DFT results

* NbPt12Sn3 in P4/mmm: r2SCAN volume 16.2 Å³/atom